Q: What does PBEsol give for Zn₂Ni₃Mo (space group #123) (remark: without LO-TO splitting)?
A: The top zone-centre optical mode is 266 cm-1.

Task: estimate the r²SCAN result for Cd3HgS2Te2 (space group P3m1) (at 6 GPa) (remark: without LO-TO splitting).
Answer: top zone-centre optical mode 308 cm-1